ωB97M-V//ωB97X-D3(BJ) run on gas-phase dissociation Si(O)MeF⁻ → Si(O)Me⁻ + F (remark: not checked against measurements) finished: energy of dissociation at 0 K = 5.20 eV